When the (010) surface of BaSi2 (C2/m) (8.3 Å film) is calculated with DFT-PBEsol, the surface energy is 0.72 J/m².
When the (11-20) surface of CaZrO3 (R3c) (11.3 Å film) is calculated with DFT-PBEsol, the surface energy is 1.27 J/m².
When the (100) surface of Ta3W2Mo (P2/m) (5.6 Å film) is calculated with MACE-MPA-0 (machine-learned potential), the surface energy is 3.44 J/m².
When the AgPd5Sc4 (110) surface (P4/mmm) (4.7 Å film) is calculated with rev-vdW-DF2 (remark: doubtful: it includes the strain energy of another functional's geometry), the surface energy is 1.35 J/m².